Computed values

Task: estimate the r2SCAN meta-GGA result for the 11 O atoms (those within 4 Å of the defect) at an O vacancy (charge +2; the missing O was bonded to 2 In, 1 Ga and 1 Zn; nearest metals Ga at 2.1 Å, In at 2.4 Å, Zn at 2.6 Å, In at 2.8 Å and Zn at 3.2 Å) in amorphous InGaZnO<sub>4</sub> (remark: not checked against measurements; a learned potential made the glass; includes a lasting rearrangement of the glass; without the cell's charged background, about 0.2 eV higher per unit of positive charge).
Answer: mean initial-state O 1s binding-energy shift (relative to the same atoms without the defect) 0.18 eV

Q: What does r2SCAN meta-GGA give for the 17 O atoms (those within 4 Å of the defect) at an O vacancy holding two H (charge 0; as two H on metals; the missing O was bonded to 1 In and 3 Zn; nearest metals Zn at 1.9 Å, Zn at 1.9 Å, In at 2.1 Å, Zn at 2.2 Å and In at 3.6 Å) in amorphous In-Ga-Zn oxide (In:Ga:Zn = 5:1:6) (remark: not checked against measurements; a learned potential made the glass)?
A: The mean initial-state O 1s binding-energy shift (relative to the same atoms without the defect) is 0.03 eV.

Task: estimate the r2SCAN meta-GGA result for the 11 O atoms (those within 4 Å of the defect) at an O vacancy (charge +2; the missing O was bonded to 4 Zn; nearest metals Zn at 2.1 Å, Zn at 2.3 Å, Zn at 2.3 Å, Zn at 2.4 Å and Zn at 2.9 Å) in amorphous Ga-Zn oxide (Ga:Zn = 1:5) (remark: not checked against measurements; a learned potential made the glass; without the cell's charged background, about 0.2 eV higher per unit of positive charge).
Answer: mean initial-state O 1s binding-energy shift (relative to the same atoms without the defect) 0.28 eV

Q: What does r2SCAN meta-GGA give for the 13 O atoms (those within 4 Å of the defect) at an O vacancy holding one H (charge +1; as H on metal; the missing O was bonded to 2 In and 1 Ga; nearest metals In at 2.0 Å, In at 2.2 Å, Ga at 2.9 Å, In at 3.3 Å and In at 3.9 Å) in amorphous oxide with a metal composition of In:Ga:Zn = 4:1:1 (remark: not checked against measurements; a learned potential made the glass; includes a lasting rearrangement of the glass; without the cell's charged background, about 0.2 eV higher per unit of positive charge)?
A: The mean initial-state O 1s binding-energy shift (relative to the same atoms without the defect) is 0.06 eV.

Q: What does r2SCAN meta-GGA give for the 98 O atoms in amorphous oxide with a metal composition of In:Ga:Zn = 2:2:1 (defect-free, melt-quenched sample 5) (remark: not checked against measurements; a learned potential made the glass)?
A: The mean initial-state O 1s binding-energy shift (of the 6 bonded to 2 Ga and 1 Zn, relative to the mean of all) is -0.15 eV, the mean initial-state O 1s binding-energy shift (of the 5 bonded to 3 Ga, relative to the mean of all) is 0.30 eV, the mean initial-state O 1s binding-energy shift (of the 13 bonded to 2 In and 1 Ga, relative to the mean of all) is -0.38 eV, the mean initial-state O 1s binding-energy shift (of the 4 bonded to 2 In and 2 Ga, relative to the mean of all) is 0.23 eV, the mean initial-state O 1s binding-energy shift (of the 12 bonded to 2 In, 1 Ga and 1 Zn, relative to the mean of all) is 0.24 eV and the mean initial-state O 1s binding-energy shift (of the 3 bonded to 2 In and 1 Zn, relative to the mean of all) is -0.66 eV.

Q: What does r2SCAN meta-GGA give for the 13 O atoms (those within 4 Å of the defect) at an O vacancy (charge +2; the missing O was bonded to 1 Ga and 3 Zn; nearest metals Zn at 2.2 Å, Zn at 2.4 Å, Ga at 2.4 Å, Zn at 2.6 Å and Ga at 3.1 Å) in amorphous oxide with a metal composition of In:Ga:Zn = 1:1:4 (remark: not checked against measurements; a learned potential made the glass; without the cell's charged background, about 0.2 eV higher per unit of positive charge)?
A: The mean initial-state O 1s binding-energy shift (relative to the same atoms without the defect) is 0.14 eV.

Q: What does r2SCAN meta-GGA give for the 108 O atoms in amorphous In-Ga oxide (In:Ga = 1:1) (defect-free, quenched sample 3) (remark: not checked against measurements; a learned potential made the glass)?
A: The mean initial-state O 1s binding-energy shift (of the 4 bonded to 1 In and 3 Ga, relative to the mean of all) is 0.23 eV.

Q: What does r2SCAN meta-GGA give for the 12 O atoms (those within 4 Å of the defect) at an O vacancy holding one H (charge +1; as H on metal; the missing O was bonded to 1 In, 1 Ga and 1 Zn; nearest metals Ga at 1.7 Å, Zn at 2.1 Å, In at 2.1 Å, In at 3.6 Å and In at 3.8 Å) in amorphous oxide with a metal composition of In:Ga:Zn = 2:1:1 (remark: not checked against measurements; a learned potential made the glass; without the cell's charged background, about 0.2 eV higher per unit of positive charge)?
A: The mean initial-state O 1s binding-energy shift (relative to the same atoms without the defect) is 0.20 eV.

Task: estimate the r2SCAN meta-GGA result for the 13 O atoms (those within 4 Å of the defect) at an O vacancy (charge +2; the missing O was bonded to 1 In, 1 Ga and 2 Zn; nearest metals Zn at 2.3 Å, Zn at 2.3 Å, Ga at 2.9 Å, Ga at 3.2 Å and In at 3.7 Å) in amorphous oxide with a metal composition of In:Ga:Zn = 4:2:3 (remark: not checked against measurements; a learned potential made the glass; includes a lasting rearrangement of the glass; without the cell's charged background, about 0.2 eV higher per unit of positive charge).
Answer: mean initial-state O 1s binding-energy shift (relative to the same atoms without the defect) 0.09 eV

Task: estimate the r2SCAN meta-GGA result for the 98 O atoms in amorphous In-Ga-Zn oxide (In:Ga:Zn = 3:1:1) (defect-free, quenched sample 1) (remark: not checked against measurements; a learned potential made the glass).
Answer: mean initial-state O 1s binding-energy shift (of the 9 bonded to 2 In and 1 Ga, relative to the mean of all) -0.15 eV, mean initial-state O 1s binding-energy shift (of the 4 bonded to 2 In and 2 Ga, relative to the mean of all) 0.23 eV, mean initial-state O 1s binding-energy shift (of the 10 bonded to 2 In, 1 Ga and 1 Zn, relative to the mean of all) 0.09 eV, mean initial-state O 1s binding-energy shift (of the 7 bonded to 2 In and 1 Zn, relative to the mean of all) -0.26 eV, mean initial-state O 1s binding-energy shift (of the 3 bonded to 2 In and 2 Zn, relative to the mean of all) 0.16 eV and mean initial-state O 1s binding-energy shift (of the 10 bonded to 3 In, relative to the mean of all) -0.21 eV

Task: estimate the r2SCAN meta-GGA result for the 16 O atoms (those within 4 Å of the defect) at an O vacancy holding one H (charge -1; as H on metal; the missing O was bonded to 1 In and 2 Ga; nearest metals In at 1.6 Å, Ga at 1.7 Å, Ga at 2.0 Å, Zn at 3.4 Å and In at 3.8 Å) in amorphous oxide with a metal composition of In:Ga:Zn = 1:2:1 (remark: not checked against measurements; a learned potential made the glass; metals trap two of the electrons, and in HSE06 such forms are almost never as stable as charge +1; without the cell's charged background, about 0.2 eV higher per unit of positive charge).
Answer: mean initial-state O 1s binding-energy shift (relative to the same atoms without the defect) -0.12 eV

Q: What does r2SCAN meta-GGA give for the 11 O atoms (those within 4 Å of the defect) at an O vacancy (charge +2; the missing O was bonded to 2 In and 2 Zn; nearest metals Zn at 1.7 Å, In at 2.6 Å, Ga at 3.0 Å, Zn at 3.1 Å and Zn at 3.2 Å) in amorphous oxide with a metal composition of In:Ga:Zn = 1:1:2 (remark: not checked against measurements; a learned potential made the glass; includes a lasting rearrangement of the glass; without the cell's charged background, about 0.2 eV higher per unit of positive charge)?
A: The mean initial-state O 1s binding-energy shift (relative to the same atoms without the defect) is 0.29 eV.

Q: What does PBEsol on r2SCAN geometries give for the model's 9 O atoms bonded to three Ti and two Zr in the orthorhombic Hf0.5Zr0.5O2 in a stack of orthorhombic-phase Hf<sub>0.5</sub>Zr<sub>0.5</sub>O<sub>2</sub> with TiN(111) top and bottom electrodes (remark: atoms' shifts narrowly missed their lab check; one small model of the interface; the stack's own moments are left out; the shift's zero is unsure by a few tenths of an eV)?
A: The mean initial-state O 1s binding-energy shift (relative to the mean line 3 to 5.5 Å from the metal in the orthorhombic Hf0.5Zr0.5O2) is 0.44 eV, the lowest initial-state O 1s binding-energy shift (relative to the mean line 3 to 5.5 Å from the metal in the orthorhombic Hf0.5Zr0.5O2) is 0.30 eV and the highest initial-state O 1s binding-energy shift (relative to the mean line 3 to 5.5 Å from the metal in the orthorhombic Hf0.5Zr0.5O2) is 0.62 eV.

Task: estimate the r2SCAN meta-GGA result for the 13 O atoms (those within 4 Å of the defect) at an O vacancy holding one H (charge +1; as H on metal; the missing O was bonded to 3 In; nearest metals In at 2.1 Å, In at 2.3 Å, In at 2.5 Å, In at 3.1 Å and In at 3.2 Å) in amorphous In-Zn mixed oxide with a molar In-to-Zn ratio of 5:1 (remark: not checked against measurements; a learned potential made the glass; without the cell's charged background, about 0.2 eV higher per unit of positive charge).
Answer: mean initial-state O 1s binding-energy shift (relative to the same atoms without the defect) 0.11 eV

Q: What does PBEsol on HSE06 geometries give for the model's 2 O atoms bonded to two Al and one In in the amorphous Al2O3 in a stack of amorphous Al<sub>2</sub>O<sub>3</sub> on an amorphous InGa<sub>3</sub>Zn<sub>2</sub>O<sub>8</sub> substrate (remark: atoms' shifts narrowly missed their lab check; one small model of the interface; includes this model's interface dipole)?
A: The mean initial-state O 1s binding-energy shift (relative to the mean line inside the amorphous InGa3Zn2O8) is -0.71 eV, the lowest initial-state O 1s binding-energy shift (relative to the mean line inside the amorphous InGa3Zn2O8) is -0.75 eV and the highest initial-state O 1s binding-energy shift (relative to the mean line inside the amorphous InGa3Zn2O8) is -0.67 eV.

Task: estimate the r2SCAN meta-GGA result for the 17 O atoms (those within 4 Å of the defect) at an O vacancy holding two H (charge 0; as two H on metals; the missing O was bonded to 1 In and 3 Ga; nearest metals Ga at 2.1 Å, Ga at 2.1 Å, In at 2.3 Å, Ga at 2.8 Å and In at 3.5 Å) in amorphous In-Ga mixed oxide with a molar In-to-Ga ratio of 1:5 (remark: not checked against measurements; a learned potential made the glass).
Answer: mean initial-state O 1s binding-energy shift (relative to the same atoms without the defect) -0.12 eV

Task: estimate the PBEsol on HSE06 geometries result for the model's 42 O atoms bonded to two Hf and two Zr in the orthorhombic Hf0.5Zr0.5O2 in a stack of o-Hf<sub>0.5</sub>Zr<sub>0.5</sub>O<sub>2</sub>(100) on a-SiO<sub>2</sub> (remark: atoms' shifts narrowly missed their lab check; one small model of the interface; the alloy is an ordered stand-in).
Answer: mean initial-state O 1s binding-energy shift (relative to the mean line inside the orthorhombic Hf0.5Zr0.5O2) 0.16 eV, lowest initial-state O 1s binding-energy shift (relative to the mean line inside the orthorhombic Hf0.5Zr0.5O2) -0.33 eV and highest initial-state O 1s binding-energy shift (relative to the mean line inside the orthorhombic Hf0.5Zr0.5O2) 0.45 eV

Q: What does r2SCAN meta-GGA give for the 14 non-hydroxyl O atoms (those within 4 Å of the defect) at interstitial H (charge -1; as a hydroxyl; nearest metals Zn at 2.4 Å, Ga at 2.5 Å, In at 2.7 Å, In at 2.7 Å and In at 2.7 Å) in amorphous oxide with a metal composition of In:Ga:Zn = 2:1:3 (remark: not checked against measurements; a learned potential made the glass; metals trap two of the electrons, and in HSE06 such forms are almost never as stable as charge +1; includes a lasting rearrangement of the glass; without the cell's charged background, about 0.2 eV higher per unit of positive charge)?
A: The mean initial-state O 1s binding-energy shift (relative to the same atoms without the defect) is -0.02 eV.

Task: estimate the PBEsol on HSE06 geometries result for the model's 2 O atoms bonded to one Al and one Si in the amorphous SiO2 in a stack of SiO<sub>2</sub>/Al<sub>0.25</sub>Ga<sub>0.75</sub>N (polar faces) (remark: atoms' shifts narrowly missed their lab check; one small model of the interface).
Answer: mean initial-state O 1s binding-energy shift (relative to the mean line inside the amorphous SiO2) -0.59 eV, lowest initial-state O 1s binding-energy shift (relative to the mean line inside the amorphous SiO2) -0.74 eV and highest initial-state O 1s binding-energy shift (relative to the mean line inside the amorphous SiO2) -0.44 eV

Q: What does r2SCAN meta-GGA give for the 12 O atoms (those within 4 Å of the defect) at an O vacancy holding one H (charge -1; as H on metal; the missing O was bonded to 2 In, 1 Ga and 1 Zn; nearest metals Ga at 1.8 Å, In at 1.9 Å, Zn at 2.6 Å, In at 3.0 Å and Ga at 3.6 Å) in amorphous oxide with a metal composition of In:Ga:Zn = 1:3:2 (remark: not checked against measurements; a learned potential made the glass; it may ionize in a larger cell; metals trap two of the electrons, and in HSE06 such forms are almost never as stable as charge +1; without the cell's charged background, about 0.2 eV higher per unit of positive charge)?
A: The mean initial-state O 1s binding-energy shift (relative to the same atoms without the defect) is 0.09 eV.

Q: What does r2SCAN meta-GGA give for the 12 O atoms (those within 4 Å of the defect) at an O vacancy holding one H (charge +1; as H on metal; the missing O was bonded to 4 In; nearest metals In at 1.9 Å, In at 2.2 Å, In at 2.3 Å, In at 2.5 Å and In at 3.7 Å) in amorphous In2O3 (remark: not checked against measurements; a learned potential made the glass; without the cell's charged background, about 0.2 eV higher per unit of positive charge)?
A: The mean initial-state O 1s binding-energy shift (relative to the same atoms without the defect) is 0.14 eV.

Q: What does r2SCAN meta-GGA give for the 13 O atoms (those within 4 Å of the defect) at an O vacancy holding one H (charge +1; as H on metal; the missing O was bonded to 3 In and 1 Zn; nearest metals Zn at 2.1 Å, In at 2.1 Å, In at 2.6 Å, In at 3.1 Å and In at 3.2 Å) in amorphous In-Zn mixed oxide with a molar In-to-Zn ratio of 1:2 (remark: not checked against measurements; a learned potential made the glass; without the cell's charged background, about 0.2 eV higher per unit of positive charge)?
A: The mean initial-state O 1s binding-energy shift (relative to the same atoms without the defect) is 0.09 eV.

Q: What does r2SCAN meta-GGA give for the 12 O atoms (those within 4 Å of the defect) at an O vacancy holding one H (charge -1; as H on metal; the missing O was bonded to 2 In, 1 Ga and 1 Zn; nearest metals Ga at 2.0 Å, In at 2.2 Å, In at 2.2 Å, Zn at 2.3 Å and In at 3.4 Å) in amorphous oxide with a metal composition of In:Ga:Zn = 5:1:3 (remark: not checked against measurements; a learned potential made the glass; it may ionize in a larger cell; metals trap two of the electrons, and in HSE06 such forms are almost never as stable as charge +1; without the cell's charged background, about 0.2 eV higher per unit of positive charge)?
A: The mean initial-state O 1s binding-energy shift (relative to the same atoms without the defect) is -0.17 eV.

Q: What does PBEsol on HSE06 geometries give for the model's 3 O atoms bonded to two Hf and one Si in the amorphous SiO2 on the channel's upper face in a stack of HfO<sub>2</sub>/SiO<sub>2</sub> on strained Si<sub>0.75</sub>Ge<sub>0.25</sub>(001) with the in-plane lattice constant of Si (remark: atoms' shifts narrowly missed their lab check; one small model of the interface; the alloy is an ordered stand-in)?
A: The mean initial-state O 1s binding-energy shift (relative to the mean line inside the amorphous SiO2 on the channel's upper face) is 0.11 eV, the lowest initial-state O 1s binding-energy shift (relative to the mean line inside the amorphous SiO2 on the channel's upper face) is -0.08 eV and the highest initial-state O 1s binding-energy shift (relative to the mean line inside the amorphous SiO2 on the channel's upper face) is 0.38 eV.

Task: estimate the PBEsol on HSE06 geometries result for the model's 2 O atoms bonded to two Zn and one Ga in the amorphous In3GaZn2O8 in a stack of amorphous Al<sub>2</sub>O<sub>3</sub> on an amorphous In<sub>3</sub>GaZn<sub>2</sub>O<sub>8</sub> substrate (remark: atoms' shifts narrowly missed their lab check; one small model of the interface).
Answer: mean initial-state O 1s binding-energy shift (relative to the mean line inside the amorphous In3GaZn2O8) 0.13 eV, lowest initial-state O 1s binding-energy shift (relative to the mean line inside the amorphous In3GaZn2O8) 0.09 eV and highest initial-state O 1s binding-energy shift (relative to the mean line inside the amorphous In3GaZn2O8) 0.16 eV

Q: What does r2SCAN meta-GGA give for the 12 non-hydroxyl O atoms (those within 4 Å of the defect) at interstitial H (charge -1; as a hydroxyl; nearest metals Ga at 2.4 Å, Ga at 2.4 Å, Zn at 2.9 Å, Ga at 2.9 Å and Ga at 3.3 Å) in amorphous Ga-Zn mixed oxide with a molar Ga-to-Zn ratio of 5:1 (remark: not checked against measurements; a learned potential made the glass; metals trap two of the electrons, and in HSE06 such forms are almost never as stable as charge +1; without the cell's charged background, about 0.2 eV higher per unit of positive charge)?
A: The mean initial-state O 1s binding-energy shift (relative to the same atoms without the defect) is -0.03 eV.

Q: What does PBEsol on HSE06 geometries give for the model's 7 O atoms bonded to three La in the amorphous La2O3 in a stack of amorphous La<sub>2</sub>O<sub>3</sub> on an amorphous HfO<sub>2</sub> substrate (remark: atoms' shifts narrowly missed their lab check; one small model of the interface)?
A: The mean initial-state O 1s binding-energy shift (relative to the mean line inside the amorphous La2O3) is -0.15 eV, the lowest initial-state O 1s binding-energy shift (relative to the mean line inside the amorphous La2O3) is -0.27 eV and the highest initial-state O 1s binding-energy shift (relative to the mean line inside the amorphous La2O3) is -0.04 eV.

Q: What does r2SCAN meta-GGA give for the 102 O atoms in amorphous In-Ga-Zn oxide (In:Ga:Zn = 1:4:1) (defect-free, quenched sample 1) (remark: not checked against measurements; a learned potential made the glass)?
A: The mean initial-state O 1s binding-energy shift (of the 4 bonded to 1 In, 2 Ga and 1 Zn, relative to the mean of all) is 0.30 eV, the mean initial-state O 1s binding-energy shift (of the 3 bonded to 1 In and 3 Ga, relative to the mean of all) is 0.30 eV, the mean initial-state O 1s binding-energy shift (of the 7 bonded to 1 In, 1 Ga and 1 Zn, relative to the mean of all) is -0.25 eV and the mean initial-state O 1s binding-energy shift (of the 3 bonded to 1 In, 1 Ga and 2 Zn, relative to the mean of all) is 0.10 eV.

Q: What does r2SCAN meta-GGA give for the 12 O atoms (those within 4 Å of the defect) at an O vacancy holding one H (charge -1; as H on metal; the missing O was bonded to 2 Ga and 2 Zn; nearest metals Ga at 1.8 Å, Zn at 2.6 Å, Zn at 2.8 Å, Zn at 3.3 Å and Zn at 3.4 Å) in amorphous Ga-Zn oxide (Ga:Zn = 1:2) (remark: not checked against measurements; a learned potential made the glass; metals trap two of the electrons, and in HSE06 such forms are almost never as stable as charge +1; includes a lasting rearrangement of the glass; without the cell's charged background, about 0.2 eV higher per unit of positive charge)?
A: The mean initial-state O 1s binding-energy shift (relative to the same atoms without the defect) is -0.11 eV.

Q: What does r2SCAN meta-GGA give for the 21 non-hydroxyl O atoms (those within 4 Å of the defect) at an O vacancy holding two H (charge +2; as one H on metal and a hydroxyl; the missing O was bonded to 1 In and 2 Ga; nearest metals Ga at 1.8 Å, In at 2.1 Å, Ga at 2.2 Å, In at 3.3 Å and Ga at 3.6 Å) in amorphous In-Ga mixed oxide with a molar In-to-Ga ratio of 1:2 (remark: not checked against measurements; a learned potential made the glass; the structure isn't a minimum in HSE06; without the cell's charged background, about 0.2 eV higher per unit of positive charge)?
A: The mean initial-state O 1s binding-energy shift (relative to the same atoms without the defect) is 0.13 eV.

Q: What does PBEsol on r2SCAN geometries give for the model's 30 O atoms bonded to four Hf in the amorphous HfO2 in a stack of amorphous HfO<sub>2</sub> sandwiched between two Ru(0001) electrodes (remark: atoms' shifts narrowly missed their lab check; one small model of the interface; the stack has a lower, rebuilt form; the shift's zero is unsure by a few tenths of an eV)?
A: The mean initial-state O 1s binding-energy shift (relative to the mean line 3 to 5.5 Å from the metal in the amorphous HfO2) is 0.19 eV, the lowest initial-state O 1s binding-energy shift (relative to the mean line 3 to 5.5 Å from the metal in the amorphous HfO2) is -0.53 eV and the highest initial-state O 1s binding-energy shift (relative to the mean line 3 to 5.5 Å from the metal in the amorphous HfO2) is 0.56 eV.